Calculated properties

Fm-3m NaCl(110) on P42/nmc Zn3P2(100), fit 3; r²SCAN+rVV10 with HSE06 band edges; E$_v$(film) - E$_v$(substrate): -4.17 eV; E$_c$(film) - E$_c$(substrate): 1.35 eV
Ta$_4$N$_5$ (001) [I4/m]/CaO (100) [Fm-3m] interface; r²SCAN+rVV10; shortest film–substrate distance: 2.41 Å; interface dipole barrier: 1.71 eV